First-principles data

[PBE] SiGe (Pmma), (001) surface, 5.6 Å film, hydrogen-capped: calculated minimum direct band gap = 1.883 eV
[PBE] monoclinic Pt₂GeSi(010) (P2₁/m), 7.3 Å film: WF = 4.73 eV
[PBE] triclinic Zn₄Sn₂SiGeN₈ (P1): average volume per atom = 12.5 Å^3/atom
[PET-OMat-S (machine-learned potential)] monoclinic Ti₂SiGe (P2/m), neutral Si vacancy defect (Vac_Si), under +1.5% of biaxial strain in the (001) plane (on the ordered crystal's own axes), 24-atom cell, from the pure elements: E_form = 2.00 eV
[HSE06@PBE] orthorhombic WMoO₆ (Pmn2₁), 2D sheet, 2 layers: calculated band gap Eg = 2.81 eV
[rev-vdW-DF2] trigonal WHfS₂Se₂ (P3m1), substitutional Bi on the Hf site (Bi_Hf), 1 in 4: cell parameter a = 3.420 Å, c-axis length = 12.75 Å, mean dopant–neighbour distance over the 6 closest atoms = 2.792 Å, lattice volume change on a per-atom basis = 1.988 %
[PBEsol] orthorhombic Fe₃Co (Cmmm) (remark: doubtful: it includes the strain energy of another functional's geometry): enthalpy of formation = 0.03 eV/atom
[PBE] Na2HgO2, (110) film, about 7 Å thick, with Ca for the outermost Hg: calculated band gap Eg = 0.69 eV
[PBE+D3(BJ)] hexagonal NbSSe (P6̄m2), neutral Nb vacancy defect (Vac_Nb) (next to 6 Se), 24-atom cell: density of states within about 0.4 eV of the Fermi energy = 0.578 states/eV per atom
[revPBE] TaWO4 (Cmmm) (remark: doubtful: the cell's symmetry or starting geometry may have kept it from a lower structure): density of states within about 0.4 eV of the Fermi energy = 0.422 states/eV per atom
[HSE06] rhombohedral CdInAlO₄ (R3m): calculated band gap Eg = 2.37 eV
[r2SCAN+D3(BJ)-ATM] Cd5Zn2SSe6 (R3m), neutral Cd-on-Zn antisite (site 2 of 2), 42-atom cell, from the pure elements (remark: doubtful: it includes the strain energy of another functional's geometry): E_form = -0.04 eV
[LDA] chalcostibite CuSbS2 (Pnma): calculated largest gap near EF = 0.806 eV, calculated E_LUMO − E_HOMO = 0.806 eV; vs experimental value: optical gap 1.5 eV (surface oxidised to antimony oxide, optical measurements)
[PBE+D3(BJ)] monoclinic NbWS₄ (Cm), 2D sheet, 2 layers: cleaving energy = 0.62 J/m^2
[r2SCAN] tetragonal SrMgSe₂ (P4/mmm): cell parameter a = 4.210 Å, c-axis length = 5.949 Å, ρ = 4.250 g/cm3, mean nearest-neighbour distance = 2.975 Å, shortest interatomic contact = 2.975 Å
[PBE+D3(BJ)] trigonal Al₄Se₃S (P3m1), neutral Se vacancy defect (Vac_Se) (site 1 of 3), 32-atom cell, from the pure elements: E_form = 3.23 eV